First-principles data

V4W(11-20) surface (space group R-3m, no. 166), film thickness 8.5 Å by LDA → WF 4.97 eV
MnCo4Ni4(100) surface (space group I4/mmm, no. 139), film thickness 11.1 Å by r²SCAN → WF 4.41 eV
V3Mo3Si2(10-10) surface (space group R32, no. 155), film thickness 3.9 Å by r2SCAN+D3(BJ) → WF 4.15 eV
TiAl5(010) surface (space group C2/m, no. 12), film thickness 12.8 Å by r²SCAN → WF 3.98 eV
Pb2SnS3(001) surface (space group Immm, no. 71), film thickness 6.2 Å by PBEsol (remark: doubtful) → WF 3.77 eV
La2PdAl6, (10-10) slab, roughly 10 angstroms thick, using the ordered phase's crystallographic axes, outermost aluminum atoms replaced by zinc by optB88-vdW → WF 2.49 eV
PdZrAs2(100) surface (space group P4/nmm, no. 129), film thickness 5.8 Å by r²SCAN → WF 4.53 eV
Hf2WIrO8(100) surface (space group Cmm2, no. 35), film thickness 10.2 Å by PBEsol (remark: doubtful: the cell isn't fully relaxed) → WF 5.21 eV